Compound & Space group & Functional & Result \\
\hline
Sr₂CoO₄ & #1 & r²SCAN+U & distance between the nearest cobalt and oxygen atoms 1.78 Å; distance between the nearest strontium and oxygen atoms 2.46 Å \\
Ag₂GaSn & #11 & r2SCAN & distance between the nearest silver and gallium atoms 2.69 Å; distance between the nearest silver and tin atoms 2.89 Å \\
C4H10I3NZr & P-1 & r²SCAN+rVV10 & distance between the nearest hydrogen and carbon atoms 1.09 Å; distance between the nearest nitrogen and carbon atoms 1.46 Å; distance between the nearest nitrogen and zirconium atoms 1.97 Å; distance between the nearest zirconium and iodine atoms 2.80 Å \\
TiCoRhSi & #216 & r2SCAN & distance between the nearest cobalt and silicon atoms 2.56 Å; distance between the nearest titanium and cobalt atoms 2.56 Å; distance between the nearest titanium and rhodium atoms 2.56 Å \\
Sr₂PdCu₃Ge₄ & #115 & r2SCAN & distance between the nearest copper and germanium atoms 2.50 Å; distance between the nearest palladium and germanium atoms 2.51 Å; distance between the nearest strontium and copper atoms 3.29 Å \\
Sr₂AgFe₂N₃ & #15 & r2SCAN & distance between the nearest iron and nitrogen atoms 1.86 Å; distance between the nearest silver and nitrogen atoms 2.21 Å; distance between the nearest strontium and nitrogen atoms 2.58 Å \\
C15H13FN2O & P21 & r²SCAN+rVV10 & distance between the nearest hydrogen and nitrogen atoms 1.02 Å; distance between the nearest carbon and hydrogen atoms 1.08 Å; distance between the nearest carbon and oxygen atoms 1.24 Å; distance between the nearest carbon and nitrogen atoms 1.28 Å; distance between the nearest carbon and fluorine atoms 1.35 Å; shortest C–C bond length 1.38 Å \\
Rb2Bi2US6 & C2/m & r²SCAN+rVV10 & distance between the nearest uranium and sulfur atoms 2.71 Å; distance between the nearest bismuth and sulfur atoms 2.81 Å; distance between the nearest rubidium and sulfur atoms 3.33 Å \\
Sr₂PtAgZn₆ & #12 & r2SCAN & shortest Zn–Zn bond length 2.54 Å; distance between the nearest platinum and zinc atoms 2.55 Å; distance between the nearest silver and zinc atoms 2.61 Å; distance between the nearest strontium and zinc atoms 3.22 Å \\
CdTcO₄I & #12 & r2SCAN & distance between the nearest technetium and oxygen atoms 1.71 Å; distance between the nearest cadmium and oxygen atoms 2.34 Å; distance between the nearest cadmium and iodine atoms 2.83 Å \\
C₁₁H₇N₅ & #9 & r²SCAN+rVV10 & distance between the nearest carbon and hydrogen atoms 1.08 Å; distance between the nearest carbon and nitrogen atoms 1.16 Å; shortest N–N bond length 1.30 Å; shortest C–C bond length 1.38 Å \\
Sr₂Rh₄BiSb₃ & #115 & r2SCAN & distance between the nearest rhodium and antimony atoms 2.61 Å; distance between the nearest rhodium and bismuth atoms 2.69 Å; distance between the nearest strontium and rhodium atoms 3.48 Å \\
Cs₂KInBr₆ & #14 & r²SCAN+rVV10 & distance between the nearest indium and bromine atoms 2.68 Å; distance between the nearest potassium and bromine atoms 3.11 Å; distance between the nearest cesium and bromine atoms 3.63 Å \\
Sc₆Pd₅Sb & #65 & r2SCAN & distance between the nearest scandium and palladium atoms 2.79 Å; distance between the nearest scandium and antimony atoms 2.94 Å \\
CaCoCuGe₂ & #119 & r2SCAN & distance between the nearest cobalt and germanium atoms 2.40 Å; distance between the nearest copper and germanium atoms 2.40 Å; distance between the nearest calcium and germanium atoms 3.15 Å \\
Rb₂TeO₄ & #40 & r2SCAN & distance between the nearest tellurium and oxygen atoms 1.82 Å; distance between the nearest rubidium and oxygen atoms 2.86 Å \\
ordered W₀.₅Mo₀.₅Si₂ & #12 & r2SCAN & shortest Si–Si bond length 2.58 Å; distance between the nearest molybdenum and silicon atoms 2.61 Å; distance between the nearest tungsten and silicon atoms 2.61 Å \\
Cr3AlC & Pm-3m & r2SCAN & distance between the nearest chromium and carbon atoms 1.97 Å; distance between the nearest chromium and aluminum atoms 2.79 Å \\
Sc₂IrAl₃ & #166 & r2SCAN & distance between the nearest iridium and aluminum atoms 2.61 Å; distance between the nearest scandium and aluminum atoms 3.04 Å \\
CoSb2O6 & P321 & r²SCAN+U & distance between the nearest antimony and oxygen atoms 1.98 Å; distance between the nearest cobalt and oxygen atoms 2.04 Å \\
ScMgZr & #129 & r2SCAN & shortest Mg–Mg bond length 3.11 Å; distance between the nearest scandium and zirconium atoms 3.14 Å \\
ScAu4Zn2Al & R-3m & r2SCAN & distance between the nearest gold and aluminum atoms 2.61 Å; distance between the nearest gold and zinc atoms 2.65 Å; distance between the nearest scandium and gold atoms 2.87 Å \\
C₆H₁₆Br₄Cu₂N₂ & #14 & r²SCAN+rVV10 & distance between the nearest nitrogen and hydrogen atoms 1.03 Å; distance between the nearest hydrogen and carbon atoms 1.09 Å; distance between the nearest hydrogen and bromine atoms 2.31 Å; distance between the nearest copper and bromine atoms 2.44 Å \\
KReOBr4 & C2/m & r²SCAN+rVV10 & distance between the nearest rhenium and oxygen atoms 1.88 Å; distance between the nearest rhenium and bromine atoms 2.50 Å; distance between the nearest potassium and bromine atoms 3.26 Å \\
Au4AlP10 & R3m & r2SCAN & shortest P–P bond length 2.19 Å; distance between the nearest gold and phosphorus atoms 2.35 Å; distance between the nearest aluminum and phosphorus atoms 2.56 Å \\
ReIr & #187 & r2SCAN & distance between the nearest rhenium and iridium atoms 2.70 Å \\
Na₂YPuO₆ & #146 & r²SCAN+U & distance between the nearest plutonium and oxygen atoms 2.00 Å; distance between the nearest yttrium and oxygen atoms 2.23 Å; distance between the nearest sodium and oxygen atoms 2.34 Å \\
PbFeMo₂O₈ & #12 & r²SCAN+U & distance between the nearest molybdenum and oxygen atoms 1.73 Å; distance between the nearest iron and oxygen atoms 2.09 Å; distance between the nearest lead and oxygen atoms 2.60 Å \\
ScPdAu₄ & #12 & r2SCAN & shortest Au–Au bond length 2.82 Å; distance between the nearest scandium and palladium atoms 2.82 Å \\
YCo₄Zn₈ & #139 & r2SCAN & shortest Co–Co bond length 2.43 Å; distance between the nearest cobalt and zinc atoms 2.49 Å; distance between the nearest yttrium and zinc atoms 2.95 Å \\
Ni₄As₃SeS₄ & #146 & r2SCAN & distance between the nearest selenium and sulfur atoms 2.25 Å; distance between the nearest arsenic and sulfur atoms 2.29 Å; distance between the nearest nickel and sulfur atoms 2.34 Å \\
Nb₂V₃Rh & #194 & r2SCAN & shortest V–V bond length 2.43 Å; distance between the nearest vanadium and rhodium atoms 2.57 Å; distance between the nearest niobium and vanadium atoms 2.92 Å \\